Relaxed structures from a DFT study of these cases:
- a Ga vacancy with added 2 H near the interface of amorphous Al2O3 on amorphous InGaZnO4
- a Ga vacancy near the interface of amorphous Al2O3 on amorphous InGaZnO4

They can include metastable forms and reference structures, such as a clean host or a free molecule. Learned potentials proposed many of the starting structures, and made any amorphous part.

A periodic cell (Al52Ga19H2In20O158Zn20, net moment 1 μB), relaxed in HSE06:
271
Lattice="11 0 0 0 11 0 0 0 25.6374" pbc="T T T"
O 7.594 9.469 0.228
O 0.28 9.915 0.248
Ga 8.297 3.753 0.311
In 2.59 3.952 0.482
Zn 6.899 0.227 0.649
O 5.701 7.188 0.646
Zn 3.568 0.539 0.668
Ga 5.69 5.304 1.092
O 8.968 5.34 1.065
In 10.946 6.138 1.137
In 3.572 7.51 1.096
O 1.387 7.707 1.116
In 9.418 9.079 1.087
O 5.879 3.227 1.185
O 3.838 5.389 1.289
O 3.057 2.214 1.61
O 9.075 2.693 1.623
Zn 10.988 2.888 1.633
O 3.361 9.784 1.558
O 0.39 0.961 1.744
Zn 1.484 9.635 1.848
O 0.902 4.493 2.189
O 5.781 0.315 2.274
O 9.683 7.518 2.545
O 8.842 10.54 2.543
Ga 5.845 2.11 2.593
O 6.367 5.557 2.893
Zn 8.433 5.786 2.925
Ga 10.408 0.28 3.134
O 4.256 7.681 3.118
Ga 2.849 2.013 3.41
In 4.319 9.875 3.44
Zn 8.856 2.816 3.541
O 0.454 9.713 3.525
O 1.116 6.732 3.766
O 7.171 2.012 3.879
O 4.597 2.666 3.873
O 2.909 0.318 4.04
Zn 4.982 4.661 4.026
Ga 1.36 4.878 3.966
Ga 10.774 7.971 3.983
O 9.258 4.538 4.25
O 6.113 9.335 4.245
In 7.426 10.891 4.214
O 1.647 2.996 4.344
In 5.994 7.309 4.342
Zn 2.908 7.145 4.415
O 10.101 1.429 4.526
O 3.203 5.177 4.63
O 7.862 6.908 5.097
Zn 1.682 10.196 5.066
O 3.07 8.876 5.242
Ga 5.613 2.352 5.535
Zn 0.077 2.859 5.632
O 6.12 4.153 5.597
O 8.752 10.079 5.622
O 10.642 8.105 5.777
O 6.238 0.69 5.857
O 0.79 4.849 5.863
In 8.257 5.009 5.963
O 5.019 6.866 6.2
In 2.678 3.994 6.375
O 4.003 2.34 6.584
In 9.771 0.448 6.733
Zn 0.295 6.505 6.712
In 8.642 8.233 6.678
O 0.837 10.676 6.773
O 9.664 2.531 7.06
In 3.89 8.345 7.11
O 1.395 2.448 7.166
O 9.432 6.267 7.349
Zn 2.596 0.87 7.352
Zn 5.669 5.393 7.359
O 3.949 10.418 7.63
O 1.799 7.599 7.651
In 6.15 10.836 7.735
O 7.448 4.508 7.81
O 6.891 8.797 7.821
Ga 0.806 9.163 7.857
O 3.915 4.559 8.045
O 8.187 0.401 8.174
O 6.031 1.995 8.443
In 8.03 2.584 8.503
Ga 4.344 2.694 8.459
O 10.076 8.905 8.469
In 0.161 2.801 8.822
Zn 8.704 5.489 9.004
O 4.192 8.341 9.238
O 3.222 1.369 9.298
O 10.507 0.891 9.421
O 5.825 6.028 9.388
O 1.792 9.644 9.444
O 9.453 3.764 9.638
Zn 2.282 7.539 9.729
In 6.306 8.011 9.695
Ga 3.679 10.185 9.675
O 1.621 3.746 9.896
Ga 4.295 5.19 9.901
O 5.495 10.801 9.872
Ga 10.08 7.948 10.077
In 8.729 10.867 10.134
O 8.445 7.053 10.179
O 4.549 3.375 10.297
O 0.488 6.872 10.405
Zn 0.828 10.968 10.414
Zn 5.885 1.743 10.546
O 7.858 1.73 10.615
O 3.097 6.158 10.849
Ga 2.804 2.615 10.872
O 7.045 9.676 10.862
O 10.058 9.516 11.207
O 1.728 1.234 11.49
In 1.281 5.14 11.493
In 9.146 2.918 11.704
O 3.573 9.827 11.66
Zn 7.968 6.402 11.973
Zn 5.4 10.393 12.154
O 5.233 1.325 12.307
O 10.803 3.878 12.298
O 6.116 7.467 12.263
O 2.798 3.772 12.353
O 8.012 4.586 12.365
H 5.199 7.206 12.428
H 3.295 6.909 12.623
O 10.057 1.151 12.796
Ga 10.008 9.055 13.025
Ga 0.901 1.285 13.079
Ga 2.56 9.301 13.141
O 8.531 7.876 13.187
O 3.457 7.552 13.332
O 0.743 8.354 13.301
Ga 5.966 2.12 13.71
O 0.985 5.58 13.65
Zn 3.874 4.215 13.777
Ga 6.829 8.311 13.82
O 7.8 2.308 13.853
O 1.611 10.791 13.885
O 5.799 3.936 13.994
Al 7.755 4.146 14.043
O 6.343 10.081 13.975
Al 0.102 4.099 14.053
O 0.993 2.588 14.305
Al 0.798 7.057 14.509
O 9.608 9.985 14.553
In 9.299 1.088 14.781
O 9.475 4.023 14.838
O 7.477 5.655 14.993
O 3.239 9.282 14.999
O 4.101 5.73 15.256
Al 3.716 7.555 15.272
O 5.777 7.591 15.257
O 5.352 1.438 15.36
O 10.3 7.234 15.437
Al 2.029 10.434 15.615
Al 6.215 10.887 15.573
O 3.141 3.459 15.701
O 2.038 6.89 15.71
Al 5.816 5.695 15.752
Al 8.767 6.465 15.943
Al 9.918 8.952 15.957
Al 1.388 2.546 16.054
O 0.725 4.311 16.089
Al 2.436 5.136 16.061
O 7.831 0.334 16.169
O 2.255 1.033 16.269
O 8.272 8.201 16.299
O 0.54 9.642 16.335
O 10.524 1.939 16.393
Al 4.635 2.758 16.398
Al 9.815 3.622 16.65
O 5.762 4.116 16.718
O 5.606 9.738 16.75
Al 6.583 8.185 16.918
O 8.081 2.862 17.211
O 8.96 5.197 17.176
O 3.999 7.687 17.264
O 6.65 6.36 17.372
Al 7.286 4.405 17.594
O 2.781 10.181 17.62
Al 7.907 1.188 17.728
O 2.549 5.249 17.824
Al 4.251 9.33 17.805
O 4.299 1.974 17.91
O 1.556 2.611 18.014
Al 2.647 1.069 18.112
Al 1.022 9.594 18.054
Al 2.782 6.911 18.32
O 10.338 3.539 18.474
O 6.503 0.564 18.613
Al 10.911 1.822 18.64
Al 1.173 4.341 18.608
O 1.418 7.969 18.559
O 10.239 9.116 18.557
O 9.351 0.833 18.696
O 6.788 8.506 18.684
O 0.915 0.232 18.789
O 0.137 5.775 18.87
Al 7.233 6.79 19.142
Al 9.479 5.075 19.213
O 7.499 4.761 19.319
O 8.97 6.856 19.34
Al 10.726 7.465 19.275
Al 5.139 1.532 19.449
O 4.58 9.362 19.596
Al 9.505 10.329 19.624
O 3.362 0.897 19.846
Al 6.406 9.983 19.765
O 3.498 6.75 19.93
O 1.897 4.263 20.316
O 5.98 6.404 20.347
O 0.485 1.935 20.417
O 6.006 2.822 20.436
O 8.017 10.205 20.477
Al 1.004 0.215 20.698
Al 4.872 7.779 20.733
O 5.585 0.372 20.848
Al 6.175 4.64 20.787
O 2.094 9.775 20.83
O 9.8 4.721 20.936
Al 3.784 10.492 20.918
Al 2.973 5.491 21.041
O 0.139 7.495 20.998
O 10.465 10.404 21.057
O 6.226 8.81 21.416
Al 1.322 3.023 21.46
O 4.393 4.584 21.623
Al 6.614 1.68 21.806
Al 0.079 5.802 21.81
Al 1.689 8.192 21.769
O 3.639 8.256 21.998
O 1.851 6.294 22.139
Al 7.613 9.641 22.105
O 8.281 2.357 22.238
O 7.208 4.871 22.298
Al 8.893 4.217 22.386
O 1.021 0.491 22.504
O 2.71 2.471 22.484
O 0.461 3.99 22.629
O 3.882 10.951 22.729
Al 4.162 3.382 22.908
Al 10.627 10.263 22.852
O 6.994 0.115 22.975
O 9.074 9.09 22.959
O 5.629 2.419 23.11
O 9.8 5.964 23.072
Al 2.483 0.866 23.294
O 0.785 8.881 23.268
O 5.05 6.457 23.582
Al 4.157 7.916 23.635
Al 6.594 5.766 23.713
Al 5.362 10.838 23.71
Al 9.288 7.483 23.755
Al 8.724 1.744 23.859
O 10.013 0.54 24.159
O 9.327 3.557 24.188
O 7.594 7.174 24.189
O 5.381 9.135 24.233
Al 0.114 3.919 24.322
O 4.075 3.484 24.673
O 2.839 8.043 24.764
O 2.152 0.536 24.95
Al 5.732 2.66 25.015
Al 1.054 8.409 25.013
O 6.693 4.611 25.096
O 5.202 0.824 25.186
O 7.519 1.965 25.162
O 1.005 5.123 25.216
O 10.272 7.682 25.22
Al 6.566 8.223 25.199
O 0.571 2.563 25.339
Al 0.451 0.738 25.509

A periodic cell (Al52Ga19H2In20O158Zn20, net moment 1 μB), relaxed in HSE06:
271
Lattice="11 0 0 0 11 0 0 0 25.6374" pbc="T T T"
O 7.58 9.466 0.212
O 0.262 9.912 0.241
Ga 8.291 3.748 0.309
In 2.578 3.95 0.474
Zn 6.901 0.224 0.648
Zn 3.544 0.534 0.65
O 5.687 7.201 0.647
Ga 5.68 5.313 1.074
O 8.962 5.329 1.075
In 10.934 6.135 1.135
In 3.557 7.509 1.08
O 1.374 7.705 1.112
In 9.4 9.07 1.065
O 5.857 3.215 1.179
O 3.828 5.39 1.276
O 3.05 2.207 1.605
O 9.059 2.687 1.631
Zn 10.972 2.891 1.629
O 3.327 9.792 1.554
O 0.372 0.961 1.734
Zn 1.451 9.626 1.848
O 0.891 4.493 2.184
O 5.782 0.283 2.293
O 9.648 7.521 2.533
O 8.798 10.547 2.507
Ga 5.804 2.092 2.575
O 6.352 5.569 2.868
Zn 8.415 5.787 2.935
Ga 10.366 0.278 3.099
O 4.233 7.696 3.105
Ga 2.826 2.008 3.402
In 4.264 9.875 3.436
Zn 8.809 2.837 3.537
O 0.407 9.715 3.52
O 1.075 6.74 3.75
O 7.135 1.998 3.863
O 4.577 2.642 3.873
Zn 4.974 4.65 3.989
Ga 1.35 4.889 3.96
Ga 10.726 7.971 3.981
O 2.872 0.32 4.052
In 7.367 10.874 4.178
O 1.636 3.006 4.332
O 9.229 4.537 4.276
In 5.956 7.315 4.328
Zn 2.87 7.145 4.38
O 6.014 9.361 4.355
O 10.086 1.434 4.502
O 3.198 5.184 4.58
O 7.817 6.897 5.078
Zn 1.622 10.219 5.076
O 2.992 8.873 5.229
Ga 5.656 2.352 5.513
O 6.137 4.157 5.523
O 8.713 10.041 5.543
Zn 0.081 2.919 5.622
O 10.554 8.067 5.769
O 0.805 4.872 5.865
O 6.402 0.759 5.965
In 8.163 4.987 5.972
O 5.003 6.9 6.191
In 2.735 3.977 6.342
In 9.741 0.5 6.53
O 4.103 2.299 6.614
In 8.585 8.219 6.644
Zn 0.21 6.492 6.714
O 0.757 10.683 6.752
O 9.663 2.579 7.032
O 1.419 2.469 7.125
In 3.805 8.331 7.069
Zn 2.725 0.94 7.369
Zn 5.58 5.484 7.448
O 9.33 6.266 7.393
O 1.68 7.631 7.656
O 3.994 10.378 7.708
O 7.338 4.416 7.815
In 6.198 10.789 7.779
O 3.924 4.56 7.941
O 6.973 8.798 7.921
Ga 0.784 9.255 7.945
O 8.338 0.404 8.146
In 8.023 2.534 8.52
Ga 4.448 2.842 8.515
O 10.055 9.032 8.61
O 6.021 1.853 8.676
In 0.155 2.972 8.732
Zn 8.505 5.472 9.03
O 4.062 8.086 9.182
O 3.171 1.619 9.267
O 5.911 6.121 9.361
O 1.834 9.776 9.402
O 10.883 1.077 9.535
O 9.382 3.753 9.648
Zn 2.246 7.258 9.585
Ga 3.741 9.862 9.708
In 6.289 8.119 9.817
O 1.535 3.927 9.922
O 5.616 10.3 9.929
In 9.285 10.901 9.954
Ga 9.977 7.918 10.119
Zn 1.576 0.487 10.188
O 8.367 7.013 10.258
O 4.598 3.542 10.363
O 0.433 6.882 10.352
Ga 4.687 5.383 10.477
Zn 6.053 1.262 10.567
O 8.029 1.469 10.608
Ga 2.862 2.919 10.788
O 3.037 6.092 10.966
O 9.723 9.376 11.289
In 1.036 5.236 11.514
O 3.364 9.82 11.624
O 2.074 1.531 11.674
In 9.164 2.779 11.748
Zn 7.888 6.286 12.044
O 6.067 8.399 11.988
O 5.547 5.883 12.145
H 5.417 6.862 12.183
O 5.278 1.151 12.27
O 10.869 3.703 12.308
Zn 5.17 10.194 12.315
O 2.909 4.174 12.393
O 8.113 4.476 12.412
H 3.304 6.989 12.532
O 10.142 1.075 12.818
Ga 0.957 1.321 13.066
Ga 9.879 8.991 13.094
Ga 2.404 9.252 13.13
O 3.318 7.553 13.327
O 8.447 7.731 13.299
O 0.635 8.342 13.314
Zn 4.419 4.81 13.446
O 0.704 5.625 13.591
Ga 5.986 1.957 13.695
Ga 6.777 8.421 13.748
O 7.836 2.17 13.809
O 1.585 10.792 13.872
O 5.894 3.758 14.026
Al 7.756 4.033 14.077
Al 0.076 4.051 14.086
O 6.365 10.177 14.078
O 1.081 2.611 14.311
Al 0.74 7.05 14.537
O 9.551 9.932 14.617
In 9.339 1.038 14.808
O 9.457 3.894 14.858
O 7.476 5.582 15.023
O 3.204 9.274 14.99
O 4.17 5.741 15.225
Al 3.71 7.561 15.234
O 5.795 7.624 15.215
O 5.364 1.429 15.395
O 10.3 7.239 15.531
O 2.054 6.82 15.641
Al 2.024 10.446 15.594
Al 6.244 10.915 15.671
O 3.127 3.452 15.806
Al 5.851 5.749 15.826
Al 2.477 5.097 16.048
Al 8.739 6.474 15.951
Al 1.452 2.562 16.064
O 0.71 4.314 16.064
Al 9.911 8.952 16.063
O 7.872 0.321 16.24
O 2.269 1.021 16.276
O 0.554 9.653 16.331
O 10.561 1.916 16.421
Al 4.646 2.78 16.385
O 8.271 8.198 16.356
Al 9.832 3.6 16.661
O 5.765 4.143 16.749
O 5.598 9.74 16.794
Al 6.593 8.218 16.927
O 8.093 2.85 17.234
O 8.958 5.186 17.178
O 3.98 7.68 17.248
O 6.644 6.401 17.382
Al 7.301 4.382 17.599
O 2.791 10.184 17.649
Al 7.926 1.191 17.773
O 2.54 5.258 17.817
Al 4.241 9.313 17.822
O 4.325 1.972 17.908
O 1.571 2.61 18.028
Al 1.045 9.606 18.044
Al 2.673 1.075 18.108
Al 2.775 6.908 18.319
O 10.352 3.539 18.475
O 1.412 7.975 18.55
O 10.224 9.117 18.503
O 6.513 0.565 18.636
Al 10.928 1.816 18.625
Al 1.179 4.34 18.607
O 9.365 0.841 18.731
O 6.79 8.515 18.706
O 0.916 0.226 18.796
O 0.142 5.776 18.871
Al 7.236 6.801 19.147
Al 9.483 5.079 19.2
O 7.494 4.772 19.318
O 8.974 6.86 19.335
Al 10.726 7.466 19.257
Al 5.144 1.538 19.449
O 4.58 9.358 19.611
Al 9.509 10.317 19.617
Al 6.408 9.988 19.775
O 3.37 0.906 19.85
O 3.495 6.753 19.927
O 1.896 4.267 20.319
O 0.485 1.931 20.417
O 6.007 2.827 20.442
O 5.981 6.411 20.355
O 8.024 10.2 20.484
Al 1 0.212 20.692
Al 4.871 7.784 20.735
Al 6.175 4.645 20.784
O 2.1 9.779 20.835
O 5.587 0.377 20.859
O 9.793 4.724 20.927
Al 3.785 10.502 20.917
Al 2.97 5.495 21.041
O 0.137 7.502 20.983
O 10.474 10.374 21.046
O 6.221 8.815 21.434
Al 1.315 3.024 21.454
O 4.391 4.589 21.627
Al 6.611 1.685 21.805
Al 0.071 5.806 21.793
Al 1.685 8.193 21.762
O 3.631 8.243 21.999
O 1.839 6.293 22.134
Al 7.612 9.645 22.11
O 8.277 2.359 22.235
O 7.205 4.869 22.299
Al 8.893 4.217 22.379
O 1.008 0.486 22.502
O 2.701 2.471 22.483
O 0.444 3.984 22.623
O 3.876 10.953 22.73
Al 10.623 10.255 22.844
Al 4.155 3.38 22.904
O 6.999 0.12 22.986
O 9.071 9.089 22.962
O 5.621 2.414 23.113
O 9.796 5.964 23.063
Al 2.471 0.864 23.286
O 0.778 8.875 23.264
O 5.046 6.458 23.602
Al 4.149 7.915 23.634
Al 6.59 5.762 23.711
Al 9.282 7.479 23.747
Al 5.358 10.841 23.707
Al 8.71 1.738 23.855
O 10.002 0.539 24.155
O 9.316 3.557 24.191
O 7.589 7.17 24.186
O 5.367 9.138 24.23
Al 0.103 3.92 24.317
O 4.065 3.479 24.67
O 2.828 8.044 24.76
O 2.134 0.535 24.94
Al 5.719 2.653 25.015
Al 1.042 8.406 25.006
O 6.684 4.614 25.102
O 5.195 0.818 25.194
O 7.51 1.964 25.164
O 0.996 5.123 25.212
O 10.264 7.673 25.214
Al 6.552 8.22 25.185
O 0.559 2.565 25.338
Al 0.432 0.738 25.497

A periodic cell (Al52Ga19H2In20O158Zn20, charge -1), relaxed in HSE06:
271
Lattice="11 0 0 0 11 0 0 0 25.6374" pbc="T T T"
Ga 8.36 3.702 0.225
O 7.563 9.415 0.233
O 0.255 9.873 0.261
In 2.604 3.907 0.475
Zn 3.552 0.469 0.623
Zn 6.853 0.159 0.656
O 5.74 7.164 0.78
Ga 5.697 5.265 1.091
O 8.987 5.269 1.114
In 10.938 6.085 1.11
In 3.584 7.461 1.083
In 9.381 9.02 1.059
O 5.813 3.175 1.198
O 1.373 7.658 1.151
O 3.84 5.342 1.323
O 3.058 2.144 1.615
O 9.051 2.641 1.618
Zn 10.957 2.848 1.582
O 3.313 9.77 1.61
O 0.378 0.926 1.734
Zn 1.435 9.579 1.849
O 0.881 4.432 2.182
O 5.78 0.231 2.345
O 8.764 10.518 2.508
Ga 5.757 2.05 2.576
O 9.585 7.493 2.562
O 6.356 5.497 2.928
Zn 8.415 5.733 2.929
Ga 10.331 0.263 3.066
O 4.23 7.636 3.126
Ga 2.79 1.936 3.393
Zn 8.749 2.825 3.489
O 0.348 9.677 3.503
In 4.214 9.81 3.497
O 1.006 6.679 3.76
O 7.084 1.996 3.879
O 4.54 2.6 3.903
Ga 1.303 4.836 3.94
Zn 4.952 4.602 3.986
Ga 10.673 7.933 3.987
O 2.852 0.289 4.148
In 7.326 10.828 4.14
O 1.611 2.942 4.343
O 9.202 4.481 4.317
Zn 2.822 7.066 4.317
In 5.942 7.263 4.353
O 5.97 9.316 4.425
O 10.041 1.405 4.489
O 3.162 5.113 4.566
Zn 1.539 10.122 5.037
O 7.783 6.858 5.159
O 2.897 8.777 5.178
Ga 5.645 2.305 5.511
Zn 10.976 2.923 5.575
O 6.083 4.121 5.619
O 8.65 10.001 5.557
O 0.768 4.812 5.847
O 10.546 8.05 5.786
O 6.441 0.748 5.965
In 8.166 4.956 6.024
In 2.669 3.83 6.237
O 4.935 6.79 6.2
In 9.674 0.503 6.481
O 4.064 2.224 6.617
Zn 0.243 6.452 6.718
In 8.575 8.186 6.689
O 0.701 10.654 6.719
O 9.598 2.605 7.013
In 3.715 8.226 7.032
Zn 2.622 0.757 7.141
O 1.379 2.378 7.098
Zn 5.524 5.318 7.365
O 9.381 6.205 7.39
O 4.012 10.27 7.42
O 1.633 7.597 7.666
In 6.222 10.696 7.702
O 3.795 4.433 7.926
O 7.306 4.499 7.924
O 6.912 8.689 7.934
Ga 0.669 9.192 7.881
O 8.339 0.413 8.138
Ga 4.302 2.511 8.54
In 7.998 2.553 8.529
O 9.93 9.001 8.548
O 6.018 1.883 8.682
In 0.189 3.017 8.691
O 3.201 1.063 9.088
Zn 8.666 5.454 9.053
O 3.992 8.221 9.154
O 1.705 9.723 9.355
Ga 3.706 10.115 9.442
O 5.4 5.984 9.455
O 10.901 1.18 9.622
O 9.431 3.735 9.64
O 1.477 4.363 9.59
Ga 3.304 4.922 9.667
Zn 2.108 7.678 9.788
In 6.082 8.054 9.807
O 5.57 10.423 9.752
H 5.956 5.322 9.875
In 9.314 10.94 9.928
Ga 9.759 7.944 10.117
Zn 1.611 0.555 10.173
O 4.221 3.407 10.245
O 8.192 6.947 10.221
O 0.275 7.01 10.382
Zn 6.155 1.107 10.555
O 8.043 1.495 10.591
O 2.856 6.162 10.956
O 9.652 9.423 11.248
In 0.854 5.307 11.434
O 3.243 9.955 11.457
O 2.144 1.621 11.668
In 9.262 2.756 11.737
O 6.071 8.698 11.741
Ga 3.645 2.602 11.787
O 5.136 1.507 12.217
Zn 7.758 6.303 12.153
O 0.055 3.61 12.267
Zn 4.972 10.185 12.341
O 8.352 4.528 12.358
Zn 4.048 6.163 12.625
O 10.21 1.048 12.754
O 3.411 4.103 12.822
Ga 2.256 9.173 12.858
Ga 1.001 1.28 13.027
O 5.946 6.371 13.054
Ga 9.756 9.028 13.079
O 8.341 7.862 13.222
O 0.554 8.33 13.236
O 3.4 7.862 13.413
O 0.692 5.626 13.536
O 7.886 2.163 13.61
Ga 6.496 8.238 13.551
Ga 6.046 2.168 13.717
H 3.367 3.915 13.775
O 1.72 10.713 13.786
O 6.154 10.156 13.941
O 6.123 3.949 13.993
Al 7.964 4.079 14.026
Al 0.213 4.005 14.101
O 1.149 2.499 14.329
Al 0.669 7.049 14.528
O 9.663 10.049 14.581
In 9.393 1.152 14.787
O 9.571 3.684 14.799
Al 5.837 5.566 14.856
O 7.69 5.597 14.995
O 4.054 5.763 15.016
Al 3.713 7.559 15.225
O 5.384 1.515 15.319
O 5.765 7.632 15.253
O 10.24 7.309 15.512
O 3.3 9.368 15.486
Al 1.938 10.477 15.53
Al 6.264 10.948 15.521
O 2.013 6.883 15.601
O 3.162 3.451 15.778
O 0.784 4.315 15.946
Al 2.553 5.155 15.996
Al 9.911 9.026 16.019
O 7.862 0.461 16.116
Al 1.522 2.557 16.104
Al 8.638 6.61 16.132
O 2.298 0.97 16.317
O 8.269 8.401 16.349
Al 4.705 2.877 16.407
O 0.563 9.706 16.376
O 10.616 1.92 16.478
O 5.779 4.262 16.589
Al 9.865 3.616 16.674
O 5.679 9.841 16.735
Al 6.55 8.211 16.891
Al 4.041 9.402 17.097
O 8.11 2.962 17.176
O 9.128 5.218 17.163
O 4.068 7.665 17.245
O 7.019 6.479 17.363
Al 7.289 4.588 17.453
Al 7.944 1.29 17.692
O 2.553 5.31 17.782
O 4.358 2.032 17.905
O 1.632 2.631 18.03
O 2.865 10.234 17.98
Al 1.092 9.636 18.115
Al 2.728 1.088 18.176
Al 2.882 6.951 18.352
O 10.416 3.555 18.472
O 1.456 7.965 18.521
O 6.543 0.673 18.581
Al 10.94 1.825 18.618
O 10.294 9.152 18.585
O 9.331 0.851 18.719
Al 1.265 4.355 18.656
O 6.81 8.587 18.665
O 0.909 0.268 18.838
O 0.223 5.758 19.038
Al 7.332 6.912 19.121
Al 9.503 5.082 19.189
O 7.533 4.817 19.256
O 9.063 6.891 19.34
Al 10.797 7.487 19.272
Al 5.183 1.629 19.455
Al 6.402 10.117 19.587
Al 9.463 10.319 19.633
O 3.462 0.998 19.915
O 4.751 9.409 19.905
O 3.567 6.768 19.962
O 2.027 4.225 20.328
O 6.079 6.515 20.348
O 0.5 1.962 20.435
O 6 2.98 20.404
O 7.957 10.049 20.473
Al 0.952 0.235 20.725
Al 6.277 4.765 20.73
Al 4.951 7.862 20.848
O 5.779 0.527 20.887
O 9.766 4.705 20.932
O 2.087 9.813 20.864
Al 3.775 10.519 20.895
O 0.157 7.58 21.002
Al 3.014 5.523 21.064
O 10.399 10.455 21.087
Al 1.363 3.033 21.465
Al 6.61 1.885 21.724
O 4.436 4.678 21.72
Al 0.051 5.839 21.722
Al 1.711 8.186 21.787
O 6.201 8.644 21.948
O 1.807 6.264 22.107
O 3.585 8.168 22.076
Al 7.623 9.567 22.139
O 8.276 2.329 22.279
O 7.237 4.876 22.312
Al 8.941 4.205 22.437
O 1.012 0.478 22.538
O 2.733 2.463 22.513
O 0.442 3.956 22.613
O 3.935 10.944 22.712
Al 4.176 3.404 22.914
Al 10.632 10.214 22.856
O 9.831 6.002 23.02
O 9.111 9.048 22.974
O 5.651 2.437 23.119
O 7.151 0.058 23.157
Al 2.506 0.838 23.28
O 0.808 8.867 23.297
Al 6.62 5.739 23.74
Al 4.171 7.926 23.684
Al 5.409 10.782 23.702
Al 8.45 1.323 23.764
O 5.094 6.487 23.825
Al 9.295 7.456 23.759
O 9.963 0.443 24.165
O 9.333 3.711 24.223
Al 0.113 3.887 24.301
O 7.636 7.111 24.281
O 5.286 9.159 24.428
O 4.081 3.462 24.686
O 2.825 8 24.809
O 2.14 0.485 24.935
Al 5.738 2.643 25.021
Al 1.049 8.37 25.023
O 6.691 4.56 25.128
O 5.204 0.803 25.186
O 7.515 1.922 25.17
O 1.032 5.064 25.224
O 10.284 7.63 25.236
Al 6.524 8.147 25.212
O 0.549 2.513 25.32
Al 0.419 0.694 25.462
